First-principles data

## FeSi (Pm-3m), (110) surface, 17.4 Å film
DFT (LDA) results
E_vac − EF: 5.2 eV

## Y2PtAg (110) surface (P4/mmm, no. 123), 5.0 Å film
HSEsol results
E_vac − EF: 3.1 eV

## Nb4V2C3 (10-10) surface (P31m, no. 157), 4.6 Å film
DFT-PBEsol results
E_vac − EF: 3.5 eV

## Ti5IrGa2 (I4/mmm), (100) surface, 11.3 Å film
DFT-PBEsol results
E_vac − EF: 4.6 eV

## Al4HfZr2C6 (R-3m), (0001) surface, 16.3 Å film
DFT (r2SCAN) results
remark: doubtful
E_vac − EF: 4.3 eV

## CoNi2Al4 (0001) surface (R-3m, no. 166), 19.4 Å film
DFT-PBEsol results
E_vac − EF: 4.3 eV

## AgZn2Ga (11-20) surface (R3m, no. 160), 7.3 Å film
DFT (r2SCAN) results
E_vac − EF: 4.1 eV

## La2PTe (R3m), (11-20) surface, 12.7 Å film
DFT (r2SCAN) results
E_vac − EF: 2.7 eV

## SrRh2As2 (101) surface (I4/mmm, no. 139), 19.1 Å film
hybrid DFT (HSE06) results
E_vac − EF: 4.3 eV

## SrCaPtAu (110) surface (F-43m, no. 216), 7.6 Å film
DFT-PBEsol results
E_vac − EF: 2.9 eV

## Ru3Co (P63/mmc), (0001) surface, 8.3 Å film
vdW-DF-C09 results
E_vac − EF: 5.1 eV

## MnCu3Al6 (11-20) surface (P3m1, no. 156), 6.1 Å film
DFT-PBEsol results
E_vac − EF: 4.6 eV

## Ta3Mo (P21/m), (001) surface, 11.0 Å film
r2SCAN+SOC results
E_vac − EF: 4.0 eV

## MgSnP (100) surface (P4/nmm, no. 129), 13.1 Å film
hybrid DFT (HSE06) results
E_vac − EF: 4.2 eV

## Co2Si3, film, in (0001) orientation,, about 9 Å thick
DFT (LDA) results
E_vac − EF: 4.8 eV

## TaW (311) surface (Fd-3m, no. 227), 5.8 Å film
DFT-PBEsol results
E_vac − EF: 4.1 eV